Simulation summary

Crystal	Symmetry	Case	Method	Maximum change in position of a host atom [angstrom]
cubic Ag2O	Pn-3m, cubic	Li_i^0, 24-site supercell	PBEsol	1.045
PdSe2	Pbca, orthorhombic	Se_i^0, 24-site supercell	r²SCAN+rVV10	0.975
ScTaB4	Pmmm	neutral H interstitial, 24-atom cell	PBEsol	0.042
rhombohedral Sb	R-3m, rhombohedral	B_i^0, 32-site supercell	PBE	0.725